First-principles data

With SevenNet-l3i5 (machine-learned potential), we obtain for the (001) surface of Ta10Nb in C2/m (7.1 Å film) a surface energy per unit area of 2.30 J/m².